{"compound": "otherwise H-covered Si (001)-2×1 surface with −1.5% in-plane lattice strain", "system": "reaction Cl* + H* → HCl(g) (recombinative desorption) with one atom from each of two neighbouring top atoms that aren't dimerised (SiH-Cl and SiH-H), 2.29 nm² surface cell", "method": "r2SCAN+rVV10", "remark": "this method missed its lab check on barriers; a lower path may exist", "E_a [eV]": 2.08, "E_a,rev (from adsorbed products) [eV]": 1.31}
{"compound": "α-cristobalite SiO2(101) with 4.9 F per nm²", "system": "etch step (*O)2SiF2 + HF(g) + H2O(g) → (*O)SiF3 + *OH + H2O(g) (HF breaking the Si-O back bond, with H2O as the proton's relay; once the site has reacted with 1 HF), 1.63 nm² cell", "method": "r2SCAN+rVV10", "remark": "this method missed its lab check on barriers", "ΔE‡ relative to the adsorbed state [eV]": 0.65, "energy of the transition state relative to the isolated reactants [eV]": -0.28, "reverse activation barrier relative to the adsorbed products [eV]": 0.51}